hexagonal Mg₁₅Y (space group P6̄m2), substitutional cadmium on the magnesium site (site 1 of 5), 1 in 45; SG4; density of states within about 0.4 eV of the Fermi level: 0.477 states/eV per atom
rhombohedral ZrV₃C₄ (space group R3̄m), substitutional boron on the carbon site (next to 6 V), 1 in 16; DFT-PBEsol; density of states within about 0.4 eV of the Fermi level: 0.439 states/eV per atom
monoclinic LaRuSi₂ (space group P2₁/m), substitutional gold on the ruthenium site, 1 in 8; DFT (LDA); density of states within about 0.4 eV of the Fermi level: 0.431 states/eV per atom
hexagonal Sc₅Ge₃ (space group P6₃/mcm), substitutional ruthenium on the germanium site, 1 in 12; DFT-PBEsol; density of states within about 0.4 eV of the Fermi level: 0.689 states/eV per atom
monoclinic ordered AlAs₀.₆P₀.₂Sb₀.₂ (space group Cm); DFT-PBEsol (remark: doubtful); static dielectric constant: 12
Co₄Cu, (110) slab, about 12 Å thick ({210} on the underlying cubic axes), with Ni for the outermost Co; DFT-HSE06; magnetic moment: 1.4 μB per atom
InAl4As3Sb2 (space group Imm2), (010) surface, 8.4 Å film; HSE12s; calculated band gap: 1.3 eV
hexagonal Gd₂O₃, (112̄0) surface plane, 7.4 Å film; DFT-PBEsol; mean distance to the nearest neighbour: 2.187 Å; distance between the film's outermost nuclei: 5.746 Å; shortest distance between two atoms: 2.113 Å
BaSrPt (space group P3m1), (11-20) surface, 4.4 Å film; DFT-r2SCAN; mean distance to the nearest neighbour: 2.888 Å; distance between the film's outermost nuclei: 2.602 Å; shortest distance between two atoms: 2.876 Å
cubic ordered Hf₀.₅Ti₀.₅Cr₂ (space group F4̄3m), neutral antisite chromium on the hafnium sublattice, 24-atom cell, from the pure elements; DFT-HSE06 (remark: doubtful: it includes the strain energy of another functional's geometry); formation energy: 2.6 eV
monoclinic Sc₄SiAsS₂ (space group P2/m); DFT-r2SCAN; density of states within about 0.4 eV of the Fermi level: 0.269 states/eV per atom
tetragonal TiCuSn₄ (space group P4/mcc), substitutional niobium on the titanium site, 1 in 4; DFT-PBEsol; substitution energy: 0.3 eV
α-ThSi2-type LaGe₂, substitutional silicon on the germanium site, 1 in 20; DFT-PBEsol; density of states within about 0.4 eV of the Fermi level: 0.460 states/eV per atom
cubic Ti₄Co₇Ge₆ (space group Im3̄m), neutral cobalt vacancy (6-fold site), 34-atom cell; DFT-r2SCAN; density of states within about 0.4 eV of the Fermi level: 0.756 states/eV per atom
triclinic RbMnI₃ (space group P1̄), neutral iodine vacancy (2-fold site), 30-atom cell; DFT-PBEsol; net spin moment of the cell: 1 μB; largest spin moment on one atom: 4.307 μB
tetragonal Mg₆CoNiO₈ (space group P4/mmm), neutral oxygen vacancy (next to 5 Mg and 1 Ni), 32-atom cell; DFT-PBEsol (remark: doubtful: the moment doesn't fit the electron count, so bands are partly filled on this k-mesh); density of states within about 0.4 eV of the Fermi level: 0.289 states/eV per atom; spin polarisation near the Fermi level: -72.07 %; net spin moment of the cell: 5.57 μB; largest spin moment on one atom: 2.291 μB
tetragonal Hf₃Mn₂Fe (space group P4/mmm), (110) surface plane, 8.8 Å film; DFT-HSE06; magnetic moment: 1.0 μB per atom
tetragonal La₂NiAl₄Ge₂ (space group I4/mmm), (100) surface plane, 4.2 Å film; DFT (LDA); density of states within about 0.2 eV of the Fermi level: 0.567 states/eV per atom
triclinic Li₂TlMnBr₆ (space group P1̄), (100) surface plane, 5.2 Å film; DFT (LDA) (remark: doubtful: it includes the strain energy of another functional's geometry); surface energy: 0.2 J/m²
ScTiSnN (space group P-3m1), C substituting for N (next to 6 Ti), 1 in 8; DFT-HSE06; density of states within about 0.4 eV of the Fermi level: 0.374 states/eV per atom
Ba3ZrFe2O9 (space group P-3m1), S substituting for O (next to 2 Fe), 3.7% S; DFT-r2SCAN; net spin moment of the cell: 24 μB
AuPb3 (space group I-42m), (101) surface, 8.0 Å film; DFT-PBEsol; mean distance to the nearest neighbour: 2.946 Å; distance between the film's outermost nuclei: 6.135 Å; shortest distance between two atoms: 2.870 Å
monoclinic Pb₃SSe₂ (space group P2₁/m); DFT-HSE06; calculated band gap: 0.8 eV
Zr3TeSe5 (space group Cm); rev-vdW-DF2; density of states within about 0.4 eV of the Fermi level: 0.202 states/eV per atom
monoclinic AsP₃ (space group Pm), 2D sheet, 3 layers; r²SCAN+D3(BJ) (remark: doubtful); ionization energy: 5.1 eV
orthorhombic TiW₅PtAl (space group Pmm2); MACE-MPA-0 (machine-learned potential); volume: 16 Å³ per atom
monoclinic Ti₃NbGe₅Si₃ (space group P2), neutral titanium vacancy (next to 5 Ge, 2 Nb, 5 Si and 2 Ti), 36-atom cell, from the pure elements; DFT-HSE06 (remark: doubtful: it includes the strain energy of another functional's geometry); formation energy: 4.0 eV
trigonal HfB₂ (space group P3̄m1), substitutional tin on the hafnium site, 1 in 18; rev-vdW-DF2; density of states within about 0.4 eV of the Fermi level: 0.117 states/eV per atom
hexagonal Mg₁₄YSn (space group P6̄m2), neutral hydrogen in an interstitial position, 32-atom cell, from the pure elements; DFT-PBEsol; formation energy: -0.4 eV
monoclinic Pt₂AuZn₆ (space group C2/m), substitutional aluminum on the zinc site (next to 3 Au, 4 Pt and 5 Zn), 1 in 24; DFT-HSE06; density of states within about 0.4 eV of the Fermi level: 0.223 states/eV per atom
MoSn2 (space group I4/mcm), neutral Mo-on-Sn antisite, 24-atom cell; PBEsol+DMFT; largest lasting moment of a d shell in the paramagnet: 0.300 μB; largest instantaneous moment of a d shell: 1.895 μB
Ti₄Mo₃, (101̄1) slab, about 11 Å thick ({433} on the underlying cubic axes); DFT-HSE06; work function: 3.1 eV